CeY3Rh4P4 (C2, #5) by SOGGA (remark: doubtful: it includes the strain energy of another functional's geometry) => energy of mixing from YRhP and CeRhP in the I41md structure 0.167 meV/atom